Simulation summary

In3GaS4 (P3m1), Sn substituting for In (site 3 of 3), 1 in 12; MACE-MPA-0+D3(BJ) (machine-learned potential); substitution energy E_sub 0.4 eV
AuLa(010) surface (Cmcm), 22.7 Å film; PW91 (remark: doubtful: it includes the strain energy of another functional's geometry); γ_surf 0.7 J/m2
Ba2Ag2PBi (P-6m2); PBEsol (remark: doubtful); near-Fermi-level density of states (DOS, window half-width ≈ 0.4 eV) 0.132 states/eV per atom
SnGe2SeTe2(11-20) surface (P3m1), 6.3 Å film; PBEsol; conduction band minimum below the vacuum level 4.3 eV